Computed values

Crystal & Symmetry & Method & Result & measured \\
\hline
Pt$_2$MgK$_2$O$_6$ & #12 & r2SCAN meta-GGA & effective mass m$_n$* for electrons 18° away from [10$\bar{1}$] 1.3 m_e; electron effective mass m$_e$* along the b direction 1.5 m_e; effective mass m$_n$* for electrons 9° away from [101] 6.5 m_e & - \\
UMg$_2$Li$_3$O$_6$ & #12 & r²SCAN+U & electron effective mass m$_e$* along the b direction 8.6 m_e; electron effective mass at 8° from the a axis 10 m_e; electron effective mass along a direction 8° from the reciprocal axis c* 27 m_e & - \\
MgCrO$_5$P & #15 & r²SCAN+U & electron effective mass at 2° from the normal to the bc plane 1.7 m_e; electron effective mass m$_e$* along the b direction 3.4 m_e; electron effective mass at 2° from the c axis 13 m_e & - \\
Ba2TmMoO6 & I4/mmm & r²SCAN+U & electron eff. mass (ab plane) 1.2 m_e; conduction-band effective mass along c 0.60 m_e & - \\
PuPr$_2$N$_4$ & #55 & r2SCAN meta-GGA & conduction-band effective mass along c 0.90 m_e; electron effective mass m$_e$* along the b direction 7.5 m_e & - \\
Cu$_2$Tl$_2$S$_3$ & #62 & r2SCAN meta-GGA & electron effective mass m$_e$* along the b direction 0.44 m_e; effective mass of electrons along the crystallographic a axis 0.64 m_e; conduction-band effective mass along c 0.68 m_e & - \\
Ta$_2$PaK$_3$O$_9$ & #164 & r2SCAN meta-GGA & electron eff. mass (ab plane) 1.4 m_e; conduction-band effective mass along c 5.3 m_e & - \\
Sr4Ti3O10 & I4/mmm & r2SCAN meta-GGA & electron eff. mass (ab plane) 0.45 m_e & - \\
Fr$_3$LaP$_2$O$_8$ & #164 & r2SCAN meta-GGA & electron eff. mass (ab plane) 0.45 m_e; conduction-band effective mass along c 0.44 m_e & - \\
U$_2$Y$_4$O$_{11}$ & #5 & r²SCAN+U & effective mass m$_n$* for electrons 2° away from [10$\bar{1}$] 18 m_e; effective mass m$_n$* for electrons 27° away from [101] 26 m_e & - \\
C$_6$H$_4$Cl$_2$N$_2$O$_2$ & #14 & r²SCAN+rVV10 & electron effective mass m$_e$* along the b direction 4.0 m_e; effective mass m$_n$* for electrons 16° away from [101] 4.2 m_e; effective mass m$_n$* for electrons 15° away from [10$\bar{1}$] 26 m_e & - \\
indium sesquiselenide & #44 & r²SCAN+rVV10 & effective mass of electrons along the crystallographic a axis 0.13 m_e; conduction-band effective mass along c 0.15 m_e; electron effective mass m$_e$* along the b direction 0.16 m_e & In2Se3 (phase not stated): electron mass 0.24 m_e \\
ReNiF$_6$ & #148 & r²SCAN+U & electron eff. mass (ab plane) 7.4 m_e; conduction-band effective mass along c 17 m_e & - \\
VMgBi$_2$O$_6$ & #14 & r²SCAN+U & electron effective mass at 19° from the c axis 2.1 m_e; electron effective mass m$_e$* along the b direction 2.6 m_e; electron effective mass at 19° from the normal to the bc plane 10 m_e & - \\
tetragonal UCl₄F & I4/m & r²SCAN+rVV10 & conduction-band effective mass along c 9.2 m_e & - \\
Tl2FePu3O12 & C2/m & r2SCAN meta-GGA & electron effective mass along a direction 20° from the reciprocal axis c* 3.6 m_e; electron effective mass m$_e$* along the b direction 5.8 m_e; electron effective mass at 20° from the a axis 13 m_e & - \\
PON3H6 & P21/c & r²SCAN+rVV10 & electron effective mass at 11° from the c axis 0.49 m_e; electron effective mass m$_e$* along the b direction 0.51 m_e; electron effective mass at 11° from the normal to the bc plane 0.55 m_e & - \\
K2NaCaBr5 & Cmc21 & r²SCAN+rVV10 & effective mass of electrons along the crystallographic a axis 0.34 m_e; conduction-band effective mass along c 0.43 m_e; electron effective mass m$_e$* along the b direction 0.43 m_e & - \\
TmTb$_2$Rb$_3$Te$_6$ & #12 & r²SCAN+rVV10 & electron effective mass m$_e$* along the b direction 0.41 m_e; effective mass of electrons along the crystallographic a axis 0.41 m_e; electron effective mass perpendicular to the ab plane 0.71 m_e & - \\
PdY$_2$SrO$_6$ & #14 & r2SCAN meta-GGA & electron effective mass m$_e$* along the b direction 1.7 m_e; electron effective mass at 14° from the normal to the bc plane 3.2 m_e; electron effective mass at 14° from the c axis 4.8 m_e & - \\
SmPbRbBr$_6$ & #163 & r²SCAN+rVV10 & electron eff. mass (ab plane) 7.7 m_e; conduction-band effective mass along c 25 m_e & - \\
AuP$_2$O$_6$ & #15 & r2SCAN meta-GGA & effective mass m$_n$* for electrons 23° away from [101] 26 m_e; electron effective mass m$_e$* along the b direction 30 m_e & - \\
C$_{10}$H$_{11}$NO$_4$ & #2 & r²SCAN+rVV10 & effective mass m$_n$* for electrons 26° away from [1$\bar{1}$1] 1.3 m_e; effective mass m$_n$* for electrons 2° away from [111] 5.2 m_e; electron effective mass at 24° from the a axis 18 m_e & - \\
Bi$_3$AgSe$_5$ & #12 & r²SCAN+rVV10 & electron effective mass m$_e$* along the b direction 0.11 m_e; electron effective mass at 9° from the normal to the bc plane 0.52 m_e; electron effective mass at 9° from the c axis 0.98 m_e & - \\
TlSi$_3$BO$_8$ & #2 & r2SCAN meta-GGA & electron effective mass at 5° from the a axis 0.83 m_e; electron effective mass at 14° from the b axis 5.9 m_e; electron effective mass along a direction 6° from the reciprocal axis c* 20 m_e & - \\
C12H20N10O6Zn & P-1 & r²SCAN+rVV10 & electron effective mass at 10° from the a axis 12 m_e; effective mass m$_n$* for electrons 21° away from [011] 14 m_e & - \\
NbTlLi$_6$O$_6$ & #166 & r2SCAN meta-GGA & electron eff. mass (ab plane) 0.91 m_e; conduction-band effective mass along c 1.8 m_e & - \\
MgLiRbS$_2$ & #119 & r2SCAN meta-GGA & electron eff. mass (ab plane) 0.30 m_e; conduction-band effective mass along c 0.35 m_e & - \\
BiSb3Se6 & P21/m & r²SCAN+rVV10 & electron effective mass m$_e$* along the b direction 0.14 m_e; effective mass m$_n$* for electrons 2° away from [101] 0.23 m_e; m$_e$* along [10$\bar{1}$] 0.52 m_e & - \\
VK$_2$RbF$_5$ & #71 & r²SCAN+U & conduction-band effective mass along c 0.57 m_e; electron effective mass m$_e$* along the b direction 0.60 m_e; effective mass of electrons along the crystallographic a axis 0.60 m_e & - \\
ZnCo(PO4)(OH) & P-1 & r²SCAN+U & effective mass m$_n$* for electrons 18° away from [011] 50 m_e & - \\
C$_8$H$_8$Br$_2$F$_2$ & #14 & r²SCAN+rVV10 & electron effective mass at 4° from the a axis 1.7 m_e; electron effective mass m$_e$* along the b direction 2.1 m_e; electron effective mass along a direction 4° from the reciprocal axis c* 14 m_e & - \\